| formula | system | functional | remark | result |
|---|---|---|---|---|
| OH adsorbed on hydroxylated monoclinic HfO2(001), with 7.6 bridging OH per nm² | not dissociated, surface concentration 0.95E14 cm-2 | rev-vdW-DF2//r2SCAN+rVV10 | not checked against measurements | adsorption energy (negative if bound) -1.63 eV |
| HfCl4 on clean Cu(111) | not dissociated, surface concentration 1.14E14 cm-2 | vdW-DF2 | the same calculation in r2SCAN+rVV10 missed its lab check | adsorption energy (negative if bound) -0.16 eV |
| HF adsorbed on a bare anatase TiO2(101) slab | not dissociated, surface concentration 0.86E14 cm-2 | r2SCAN+rVV10 | not checked against measurements | adsorption energy (negative if bound) -0.70 eV |
| surface-bound CO2 on silicon-terminated tetragonal MoSi2(112) | - | rev-vdW-DF2 | this method missed its lab check | adsorption energy (negative if bound) -0.85 eV; formation energy (against H2O(g), CH4(g) and H2(g)) 1.13 eV |
| SiH3 adsorbed on bare Mo(110) | coverage 0.89 per nm², intact | r2SCAN+rVV10 | this method missed its lab check; at best metastable, as a reacted form is lower in r2SCAN+rVV10 | adsorption energy (negative if bound) -4.03 eV |
| SiMe3(NHSiMe3) adsorbed on bare θ-TaN(0001), ending in Ta | not dissociated, surface concentration 1.12E14 cm-2 | r2SCAN+rVV10 | this method missed its lab check; the surface is metastable, as it has a lower form; at best metastable, as a reacted form is lower in r2SCAN+rVV10 | adsorption energy (negative if bound) -1.01 eV |
| N2H4 on Si(111) terminated by one H atom per surface Si atom | not dissociated, surface concentration 0.87E14 cm-2 | HSE06-D3//r2SCAN+rVV10 | not checked against measurements | adsorption energy (negative if bound) -0.24 eV |
| NH2 on the bare NiAl(110) surface | not dissociated, surface concentration 1.08E14 cm-2 | r2SCAN+rVV10 | this method missed its lab check | adsorption energy (negative if bound) -2.96 eV |
| Hf(OtBu)4 adsorbed on bare W(110) | not dissociated, surface concentration 0.67E14 cm-2 | rev-vdW-DF2 | the same calculation in r2SCAN+rVV10 missed its lab check | adsorption energy (negative if bound) -2.73 eV |
| SrCp2 adsorbed on α-cristobalite SiO2(101) with 4.9 single silanols per nm² | coverage 0.61 per nm², intact | ωB97M-V//r2SCAN+rVV10 | the same calculation in r2SCAN+rVV10 missed its lab check | adsorption energy (negative if bound) -1.70 eV |
| HF/C54-TiSi2(131) (Si/Ti-terminated, axis convention a < b < c) | - | RPBE//rev-vdW-DF2 | the same calculation in rev-vdW-DF2 missed its lab check | adsorption energy (negative if bound) -0.50 eV |
| atomic I adsorbed on Ni-terminated δ-Ni2Si(100) (axes b < a < c) | - | optB88-vdW//rev-vdW-DF2 | the same calculation in rev-vdW-DF2 missed its lab check | adsorption energy (negative if bound) -3.06 eV; formation energy (against HI(g) and H2(g)) -1.98 eV |